Simulation summary

| Compound | Symmetry | Case | Functional | Remark | Vacuum work function [eV] |
|---|---|---|---|---|---|
| NbWCr2N2 | P4mm | (110) surface, 8.5 Å film | PBE | doubtful | 3.92 |
| tetragonal hafnium germanide Hf3Ge2 (100) | P4/mbm, No. 127 | 10.7 Å thin film | PBEsol | - | 3.93 |
| Li2Sn5 | P4/mbm | (100) surface, 10.2 Å film | PBE+D3(BJ) | - | 3.90 |
| Ir | - | (111) film, ~11 Å thick, outermost Ir replaced by Pd | r2SCAN | - | 4.97 |
| orthorhombic ordered Zr0.5Ti0.5Si2 (010) | Amm2, No. 38 | 7.2 Å thin film | PBE | - | 4.51 |
| orthorhombic barium strontium copper oxide BaSrCuO3 (010) | Imm2, No. 44 | 4.0 Å thin film | LDA | - | 3.44 |
| trigonal Nb2CN (11-20) | P3m1, No. 156 | 9.9 Å thin film | vdW-DF-C09 | - | 3.78 |
| marcasite-type RuP2 (110) | Pnnm, No. 58 | 7.7 Å thin film | r2SCAN+rVV10 | - | 4.93 |